Simulation summary

Crystal, System, Method, Lanthanum 6s content of the orbital containing the added electron in the relaxed negative ion [%], Lanthanum 5d content of the orbital containing the added electron in the relaxed negative ion [%], Added-electron orbital character not attributable to occupied free-atom shells (geometry-optimized anion) [%], Root-mean-square orbital radius r_rms of the excess electron (relaxed anion) [Å]
gaseous La(NMe2)3, name: tris(dimethylamido)lanthanum, ωB97M-V//ωB97X-D3(BJ), 43, 18, 34, 3.4